fcc Rh, substitutional vanadium impurity by RPBE (remark: the same calculation in PBEsol missed its lab check) => relaxation volume -1.0 Å³, slope of the formation energy with tensile biaxial strain in the (111) plane 22 meV/%, slope of the formation energy with tensile strain under uniaxial stress along [100] 6 meV/%
non-crystalline In-Zn oxide of metal composition In:Zn = 1:3, O atom (bonded to 3 In and 1 Zn; 3.89 Å from the defect) at an O vacancy holding one H (charge +1; as H on metal; the missing O was bonded to 2 In and 2 Zn; nearest metals Zn at 1.8 Å, In at 2.2 Å, In at 2.4 Å, Zn at 2.6 Å and Zn at 3.0 Å) by r²SCAN (remark: such values missed their lab check; a learned potential made the glass; the sign means little, as η is near 1) => quadrupole coupling C_Q of ¹⁷O 1.78 MHz, field-gradient asymmetry η 0.98
wurtzite AlN with Sc on 33.3% of the cation sites, stress-free, one quasi-random Al32Sc16N48 cell by LDA => static permittivity perpendicular to c (at fixed strain) 9.78, static permittivity along c (at fixed strain) 13.76
c-Si, osmium at an interstitial site, charge -1, spin 1/2, about D2d symmetry, nucleus: Si with 4 Si at 2.35 to 2.38 Å and 1 Os at 2.70 Å, 2.7 Å from the atom with the most spin, mean of 4 alike by PBEsol on HSE06 geometries => net spin on the atom (in its Voronoi cell) 0.017 electrons
HF* → F* + H* on Co(0001) by RPBE//rev-vdW-DF2 (remark: not checked against measurements) => reaction energy (each species adsorbed separately) -0.53 eV
near-interface regular Al–O bond, a-ZrO₂ on a-Al₂O₃, 1.0 Å into the amorphous Al2O3 from interface 1, total charge 0, reaction: among the atoms of Al-O + HF, a step that breaks Zr-F, Zr-F, O-Al, O-H and Al-O and forms O-H, Al-F and Al-F by RPBE (remark: one path at one site in one model; a more direct path may be much lower; an end point may not be fully relaxed; not checked against measurements) => forward barrier 1.54 eV, reverse barrier 1.59 eV
Mg/Ti co-substituted wurtzite AlN with cation-site fractions of 16.7% Mg and 16.7% Ti, (0001) layer biaxially strained by +1%, one Al₃₂Mg₈Ti₈N₄₈ quasirandom cell, no configurational averaging by LDA (remark: the same calculation in r2SCAN+rVV10 missed its lab check) => optical permittivity perpendicular to c 5.37, optical permittivity along c 5.78
the reaction ring-C6* → chain-C6* on Al/Sc-terminated Al3Sc(111), chain-C6: a chain of bare carbon atoms, ring-C6: a ring of bare carbon atoms by harmonic transition-state theory on rev-vdW-DF2 (remark: this method missed its lab check on barriers) => log10 of the forward rate constant in s⁻¹ (200 °C) -0.9, log10 of the forward rate constant in s⁻¹ (300 °C) 1.7, log10 of the forward rate constant in s⁻¹ (400 °C) 3.6, log10 of the backward rate constant in s⁻¹ (300 °C) 6.8
homogeneous gas-phase protolytic reaction between TiF₄ and HCOOH producing Ti(HCOO)F₃ and HF by ωB97X-D3(BJ) => reaction entropy at 298 K and 1 bar -10.5 J/(mol K), zero-point contribution to the reaction enthalpy -7.2 kJ/mol
slab of hexagonal wurtzite GaN(0001) in contact on both sides with the N-terminated surface of short-circuited MoN(0001) electrodes, film thickness 8 cation planes, NiAs-structured MoN strained in-plane to match the film, atomically sharp interfaces, single-domain state by self-consistent HSE06 on r2SCAN+rVV10 geometries (remark: the same calculation in HSE06 missed its lab check; an electrode reconstructed; carriers spilled into the film in r2SCAN+rVV10, so barriers and fields reflect a pinned band edge, not the interface; in GaN, electron barriers came out too high and hole barriers too low; a hybrid is unreliable in the metal) => electron barrier (interface that the polarization points away from) -0.43 eV, electron barrier (interface that the polarization points toward) 2.19 eV, hole barrier (interface that the polarization points away from) 3.63 eV, hole barrier (interface that the polarization points toward) 1.01 eV
otherwise clean GaN(101̄0) surface, reaction In(CH3)2* → InCH3* + CH3* (decomposition of an adsorbed fragment; the group's CH3 moves to a surface Ga atom that is three or more bonds from its site, and its In atom bonds to a surface N atom that is two bonds from its site) at two bonded surface atoms (Ga-H and N-In(CH3)2), 1.32 nm² supercell by r2SCAN+rVV10 (remark: not checked against measurements; the surface rearranged as it relaxed) => reaction energy -0.28 eV, reaction energy (to the product, at the best site found) -0.68 eV
La replacing Si in the Ru(0001) / a-SiO₂ / Ru(0001) stack with 1.1 O atoms per nm² in excess, 2.8 Å off the electrode's outermost plane at interface 1, site: 4 O, 10.5×10¹³ per cm² by GGA-PBEsol (remark: one site in one model; includes another atom's leaving its site; only its sign was checked against measurements) => shift of the electron barrier (positive if the effective work function rises) 0.31 eV
gas-phase dissociative electron attachment e⁻ + MoOCl(OtBu) → MoO(OtBu)⁻ + Cl by ωB97M-V//ωB97X-D3(BJ) (remark: not checked against measurements) => thermochemical threshold energy at 0 K 3.31 eV
α-cristobalite SiO2(101) with 4.9 single silanols per nm², Cl atom (in Cl3H2HfO3Zr; bonded to Hf; accepting an H bond from O; one of 3 alike) of the adsorbed product of the step Zr-O-H* + HfCl4 → Zr-O-HfCl3* + HCl (earlier: ZrCl4 binds at O-H and loses Cl as HCl, then H2O replaces the grafted group's Cl with OH, releasing HCl (three times)), coverage 0.61 per nm² by r2SCAN ΔSCF on r2SCAN+rVV10 geometries (remark: its lab check passed, but had no case like this; the product may have lower forms) => core-level Cl 2p3/2 binding energy (from the vacuum level of the adsorbate-free surface, calibrated to one measured line) 204.72 eV
gas-phase DEA reaction HO₂ + e⁻ → O₂⁻ + H, parent molecule: hydroperoxyl radical by B2GP-PLYP-D3(BJ)//ωB97X-D3(BJ) (remark: not checked against measurements) => thermochemical threshold energy at 0 K 1.53 eV
Mo(CO)6 adsorbed on bare Cu(111), coverage 1.14 per nm², intact by rev-vdW-DF2 (remark: the same calculation in r2SCAN+rVV10 missed its lab check; at best metastable, as a reacted form is lower in r2SCAN+rVV10) => adsorption energy (negative if bound) -0.32 eV
Ge(111), with one H on each top Ge atom, after replacing 7.2 H per nm² by I, 1.25 nm² cell by r2SCAN+rVV10 => mean Bader charge before the modification (surface Ge bonded to 1 I of the added atoms) 0.31 e, mean Bader charge after the modification (surface Ge bonded to 1 I of the added atoms) 0.28 e, mean length of the intact back bonds to Ge before the modification (surface Ge bonded to 1 I of the added atoms) 2.438 Å, mean length of the intact back bonds to Ge after the modification (surface Ge bonded to 1 I of the added atoms) 2.440 Å
C vacancy with 4 N in place of 4 Si beside it near the interface of SiO2 on the polar faces of 4H-SiC, depth 3.8 Å in the 4H-SiC, SiO₂ on Si-face (0001), interface 1 by TASK (remark: one site in one model; includes a wider rearrangement of the stack; the same calculation in HSE06 missed its lab check) => transition level above valence band of 4H-SiC (+3/+2) 0.01 eV, transition level above valence band of 4H-SiC (+2/+1) 0.66 eV, transition level above valence band of 4H-SiC (+1/0) 1.45 eV, transition level above valence band of 4H-SiC (0/-1) 2.51 eV
+2 charged peroxide defect (self-trapped holes) in amorphous indium gallium zinc oxide (In:Ga:Zn = 3:2:1), averaged over sites at the valence band maximum by HSE (remark: a learned potential made the glass; not checked against measurements, and a related check on crystals missed) => transition level below conduction band (+2/0) 1.54 eV, transition level above valence band (+2/0) 0.90 eV
L12 NbZn₃, geometry optimized at the r²SCAN level by r²SCAN => product ρλ of resistivity and mean free path (constant mean free path) 15.0 ×10⁻¹⁶ Ω m²
(001)-oriented monoclinic HfO₂ on amorphous SiO₂, O atom (bonded to 1 Si at 1.71 Å and 2 Hf at 2.10 to 2.12 Å; 2.1 Å from the defect's centre; 0.5 Å into the monoclinic HfO2 from the interface) at an O vacancy (charge +2; 2.6 Å into the monoclinic HfO2 from the interface) in a stack by PBEsol ΔSCF on HSE06 geometries (remark: atoms' shifts narrowly missed their lab check; one small model of the interface) => core-level O 1s binding-energy shift (relative to the mean line inside the monoclinic HfO2 without the defect) 1.66 eV, initial-state part of the O 1s shift (relative to the mean line inside the monoclinic HfO2 without the defect) 1.08 eV, final-state (screening) part of the O 1s shift (relative to the mean line inside the monoclinic HfO2 without the defect) 0.58 eV
a-InGaZnO (In:Ga:Zn = 2:1:1) with one O atom replaced by N, O site, d(In–O) = 2.02, 2.06, 2.12 Å in the defect-free cell by HISS (remark: a learned potential made the glass; not checked against measurements, and a related check on crystals missed; a single hole may be bound too weakly; one site in one model) => effective correlation energy U 0.05 eV
gaseous GaBrI⁺, singlet, cation of: bromoiodogallium by ωB97X-D3(BJ) => harmonic wavenumber (mode 1 of 4 in ascending order) 82 cm-1, harmonic wavenumber (mode 2 of 4 in ascending order) 83 cm-1, harmonic wavenumber (mode 3 of 4 in ascending order) 223 cm-1, harmonic wavenumber (mode 4 of 4 in ascending order) 453 cm-1
4-layer stack of H-MoTe2 in AbA CaC AcA CaC stacking, stacking notation starts at the bottom, capitals mark anions by HSE06 on r2SCAN+rVV10 geometries (remark: not checked against measurements) => mean electrostatic potential at layer 2's atoms minus layer 1's (from the bottom) 58.1 mV, mean electrostatic potential at layer 3's atoms minus layer 2's (from the bottom) 1.2 mV, mean electrostatic potential at layer 4's atoms minus layer 3's (from the bottom) -8.4 mV